First-principles data

Within r2SCAN+rVV10, a shorted metal-ferroelectric-metal structure of Pca2_1 Hf₀.₅Zr₀.₅O₂(111) with Ru(0001) as top and bottom electrodes (6 cation planes thick, ordered alloy, hcp Ru strained to fit the film, abrupt single-domain model, polarization counted from cubic fluorite, with 1/4 O removed for each outermost cation at its top interface, polarized toward the top interface, at the interface that the polarization points toward) (remark: not checked against measurements) is found to have an O(film)–Ru(electrode) contacts per unit interface area of 4.4 per nm², a closest O(film)···Ru(electrode) contact of 2.05 angstrom, a mean contact distance between the film's oxygen and the electrode's ruthenium atoms of 2.09 angstrom, a Zr(film)–Ru(electrode) contacts per unit interface area of 17.7 per nm², a closest Zr(film)···Ru(electrode) contact of 2.79 angstrom and a mean contact distance between the film's zirconium and the electrode's ruthenium atoms of 3.33 angstrom.